r2SCAN meta-GGA predicts that Y2AlF9 in P-3m1 has a strongest infrared line of 578 cm-1, a strongest infrared line's intensity of 1281 km/mol, a total infrared intensity of 4421 km/mol and a highest polar longitudinal frequency of 694 cm-1.

r2SCAN meta-GGA gives Ba2RuH6 in Fm-3m a strongest infrared line of 1405 cm-1, a strongest infrared line's intensity of 5621 km/mol, a total infrared intensity of 6586 km/mol and a highest polar longitudinal frequency of 1467 cm-1.

r²SCAN+U and HSE06 predicts that Cr$_{5}$O$_{12}$ in Pbcn has a strongest infrared line of 884 cm-1, a strongest infrared line's intensity of 1789 km/mol, a total infrared intensity of 15627 km/mol and a highest polar longitudinal frequency of 1106 cm-1.

r²SCAN and HSE06 gives CaMnS$_{3}$Sr in Cmcm a strongest infrared line of 231 cm-1, a strongest infrared line's intensity of 515 km/mol, a total infrared intensity of 1929 km/mol and a highest polar longitudinal frequency of 349 cm-1.

r2SCAN meta-GGA predicts that Ag$_{3}$Ge$_{3}$P$_{6}$Sn$_{2}$ in I-43m has a strongest infrared line of 349 cm-1, a strongest infrared line's intensity of 1373 km/mol, a total infrared intensity of 2672 km/mol and a highest polar longitudinal frequency of 375 cm-1.

r²SCAN+rVV10 and r²SCAN predicts that AlBa$_{2}$SbSe$_{5}$ in Cmc2$_{1}$ has a strongest infrared line of 25 cm-1, a strongest infrared line's intensity of 593 km/mol, a total infrared intensity of 2822 km/mol and a highest polar longitudinal frequency of 393 cm-1.

r²SCAN+U and HSE06 gives paramontroseite O$_{2}$V in Pnma a strongest infrared line of 204 cm-1, a strongest infrared line's intensity of 1349 km/mol, a total infrared intensity of 5082 km/mol and a highest polar longitudinal frequency of 877 cm-1.

PBEsol+U predicts that CuV3O8 in P-1 has a strongest infrared line of 639 cm-1, a strongest infrared line's intensity of 4163 km/mol, a total infrared intensity of 18563 km/mol and a highest polar longitudinal frequency of 984 cm-1.

r²SCAN+rVV10 and r²SCAN predicts that Ba$_{2}$HgS$_{5}$ in Pnma has a strongest infrared line of 355 cm-1, a strongest infrared line's intensity of 228 km/mol, a total infrared intensity of 1460 km/mol and a highest polar longitudinal frequency of 465 cm-1.

r²SCAN+rVV10 and HSE06 predicts that CoS$_{3}$V in P2$_{1}$/m has a strongest infrared line of 316 cm-1, a strongest infrared line's intensity of 206 km/mol, a total infrared intensity of 846 km/mol and a highest polar longitudinal frequency of 418 cm-1.

r2SCAN meta-GGA predicts that Nd(HF)(BF4)2F in P21/m has a strongest infrared line of 3285 cm-1, a strongest infrared line's intensity of 2324 km/mol, a total infrared intensity of 8606 km/mol and a highest polar longitudinal frequency of 3339 cm-1.

r²SCAN+U and HSE06 predicts that weberite-type Ba$_{2}$O$_{7}$U$_{2}$ has a strongest infrared line of 434 cm-1, a strongest infrared line's intensity of 1916 km/mol, a total infrared intensity of 11835 km/mol and a highest polar longitudinal frequency of 664 cm-1.

r2SCAN meta-GGA predicts that GaHfO$_{6}$Sb in P4$_{2}$nm has a strongest infrared line of 410 cm-1, a strongest infrared line's intensity of 2360 km/mol, a total infrared intensity of 8257 km/mol and a highest polar longitudinal frequency of 798 cm-1.

r²SCAN+rVV10 and r²SCAN gives BaAu2SnSe4 in I222 a strongest infrared line of 213 cm-1, a strongest infrared line's intensity of 217 km/mol, a total infrared intensity of 852 km/mol and a highest polar longitudinal frequency of 241 cm-1.

r²SCAN+rVV10 and r²SCAN gives HgZnSe2 in Pna21 a strongest infrared line of 161 cm-1, a strongest infrared line's intensity of 107 km/mol, a total infrared intensity of 730 km/mol and a highest polar longitudinal frequency of 234 cm-1.

r²SCAN+rVV10 and r²SCAN predicts that Ba5CaTe6 in C2/m has a strongest infrared line of 110 cm-1, a strongest infrared line's intensity of 296 km/mol, a total infrared intensity of 1977 km/mol and a highest polar longitudinal frequency of 162 cm-1.